{"compound": "TlLa2VMo2O12", "space_group": "C2/c", "system": "temperature: 300", "method": "Boltzmann equation in r2SCAN", "directionally averaged lattice thermal conductivity κ_L at 300 K from the r2SCAN phonon BTE [W m⁻¹ K⁻¹]": 1.15, "300 K lattice thermal conductivity (LTC) in the lowest-κ direction from r2SCAN Boltzmann transport calculations [W m⁻¹ K⁻¹]": 1.03, "highest-to-lowest directional ratio of lattice thermal conductivity κ_l at 300 K obtained by solving the BTE with r2SCAN force constants": 1.25, "mean fractional phonon linewidth ⟨Γ/ω⟩ at T = 300 K from r²SCAN [%]": 3.4, "ratio of coherence conductivity κ_c to total lattice thermal conductivity κ_L at 300 K (BTE with the r2SCAN functional) [%]": 38.94}
{"compound": "kieserite-type CoSeO4·H2O", "method": "r2SCAN+U", "atomic volume [Å3/atom]": 10.7}
{"compound": "SrMn2GaAs3", "space_group": "R3m", "method": "r2SCAN", "calculated density [g cm⁻³]": 4.96, "formation energy with respect to competing phases [meV per atom]": 133, "crystal binding energy relative to isolated atoms [eV per atom]": 3.47, "N(E_F) [per eV per atom]": 0.08}
{"compound": "MgIn2SnO6", "space_group": "Ibca", "method": "HSE06", "theoretical minimum direct band gap [eV]": 3.19, "calculated density [g cm⁻³]": 6.34, "formation energy with respect to competing phases [meV per atom]": 13}
{"compound": "YTiRuO6", "space_group": "Pna21", "method": "HSE06", "theoretical VBM–CBM gap [eV]": 2.38}
{"compound": "Pb2ThZrO6", "space_group": "Pmma", "method": "HSE06", "enthalpy of formation [eV per atom]": -2.61}
{"compound": "Si6As8Se3", "space_group": "P31m", "method": "r2SCAN+D4", "enthalpy of formation [eV per atom]": -0.10}
{"compound": "Mn2FeNiB2", "space_group": "Fmm2", "method": "r2SCAN", "K_0 [GPa]": 236}
{"compound": "CsK8Br", "space_group": "I4/mmm", "system": "(100) surface", "method": "r2SCAN+rVV10", "surface energy γ [J m⁻²]": 0.16}
{"compound": "Pb5Ti6SnO18", "space_group": "P4mm", "method": "HSE06", "theoretical VBM–CBM gap [eV]": 2.30}
{"compound": "SbPo2Te2", "space_group": "R-3m", "method": "rev-vdW-DF2", "enthalpy of formation [eV per atom]": -0.02}
{"compound": "ordered ZnTe0.5S0.5", "space_group": "I-42d", "system": "(102) surface", "method": "r2SCAN", "surface energy γ [J m⁻²]": 0.38}
{"compound": "nickel(II) bromate", "space_group": "P3", "method": "r2SCAN+U", "atomic volume [Å3/atom]": 14.0}
{"compound": "ordered Sn0.25Ge0.75B3", "space_group": "Imm2", "method": "r2SCAN", "modulus of elasticity in shear [GPa]": 122, "Young's modulus (Y) [GPa]": 286}
{"compound": "CdGe2Te2Br2", "space_group": "P-3m1", "method": "r2SCAN", "net magnetic moment μ [μ_B/atom]": 0.00}
{"compound": "PbGa2O5", "space_group": "P21/c", "method": "HSE06", "atomic volume [Å3/atom]": 12.7}
{"compound": "Ba6Sn2NH", "space_group": "Fm-3m", "method": "r2SCAN", "K_0 [GPa]": 29}
{"compound": "Sn5As2Te2", "space_group": "P-3m1", "method": "r2SCAN", "E_p,mid/E_p,max of the three principal plasma energies": 0.98, "flat-surface solar absorptance [%]": 25, "light transmittance τ_v of a layer of thickness 10 nm under daylight illumination [%]": 12, "negative of the ratio of the real to the imaginary part of the permittivity at 250 nm": 1.07, "reflectivity at 250 nm [%]": 55, "polarised reflectance contrast ΔR at 250 nm [points]": 3}
{"compound": "bismuth monosulfide", "space_group": "Fm-3m", "method": "PBEsol", "net magnetic moment μ [μ_B/atom]": 0.00}
{"compound": "Fe2CoRh", "space_group": "P4/mmm", "method": "r2SCAN", "net magnetic moment μ [μ_B/atom]": 2.29}
{"compound": "ordered W0.5Mo0.5Se2", "space_group": "P-6m2", "system": "carriers: electrons", "method": "PBEsol, with HSE06's band energies", "mobility of electrons along the most favourable axis, calculated with full matrix elements [cm²/Vs]": 350, "μ_n in the basal plane of a hexagonal, trigonal or tetragonal structure [cm²/Vs]": 350, "electron mobility μ_n parallel to c (tetragonal, trigonal or hexagonal symmetry) [cm²/Vs]": 350, "n-type weighted mobility [cm²/Vs]": 570, "electron momentum relaxation time [fs]": 120, "magnitude of the Seebeck coefficient at an electron concentration of 10¹⁸ cm⁻³ in that model [μV/K]": 470}
{"compound": "SrI2·6H2O", "space_group": "P321", "system": "gap: G0W0", "method": "the Bethe-Salpeter equation (on r2SCAN's bands, from G0W0's gap)", "theoretical lowest dipole-allowed excitonic transition energy (using the G_0W_0 gap) [eV]": 5.39}
{"compound": "WMoO6", "space_group": "P-1", "method": "r2SCAN", "calculated density [g cm⁻³]": 5.84, "formation energy with respect to competing phases [meV per atom]": 6, "crystal binding energy relative to isolated atoms [eV per atom]": 6.02}
{"compound": "CaLu4Hf3N8", "space_group": "R-3m", "method": "r2SCAN", "calculated density [g cm⁻³]": 11.43, "formation energy with respect to competing phases [meV per atom]": 22, "crystal binding energy relative to isolated atoms [eV per atom]": 6.77, "N(E_F) [per eV per atom]": 0.12}
{"compound": "Ta7Ir6B8", "space_group": "P6/m", "method": "r2SCAN", "enthalpy of formation [eV per atom]": -0.71}
{"compound": "Sr3In4Ga2As6", "space_group": "C2/c", "system": "(310) surface", "method": "r2SCAN", "electron work function [eV]": 3.40}
{"compound": "SrZnSn2O6", "space_group": "R3", "method": "HSE06", "enthalpy of formation [eV per atom]": -1.88}
{"compound": "CaAg2O4", "space_group": "I41/a", "method": "r2SCAN", "theoretical minimum direct band gap [eV]": 1.43}
{"compound": "ordered Cd0.5Zn0.5Sb2", "space_group": "P41", "method": "r2SCAN", "calculated density [g cm⁻³]": 5.49, "formation energy with respect to competing phases [meV per atom]": 11, "crystal binding energy relative to isolated atoms [eV per atom]": 2.19}
{"compound": "Cd2GaF7", "space_group": "Pnma", "system": "start: r²SCAN, carriers: electrons", "method": "G0W0 from r2SCAN, with spin-orbit coupling where it matters, averaged at 300 K, over all directions", "average electron effective mass (G0W0) [mₑ]": 0.43}
{"compound": "Li4In7AlGe4Sb4", "space_group": "P3m1", "method": "r2SCAN+rVV10", "atomic volume [Å3/atom]": 25.6}
{"compound": "K6ThB48", "space_group": "Pm-3m", "method": "r2SCAN", "width of the transparency window above the lowest plasmon [eV]": 0.51, "bandwidth of hyperbolic dispersion [eV]": 0.00, "chroma C*": 27, "lightness index L*": 43, "colour coordinate a*": -17, "b* component in CIE L*a*b* color space": -20}